According to r2SCAN meta-GGA, Hf2Ag3B3 (space group Cmcm) has a cell volume per atom of 13 Å³ per atom.
At the r2SCAN+rVV10 level, CuCoIn2Se5 (space group Pm) shows a cell volume per atom of 24 Å³ per atom.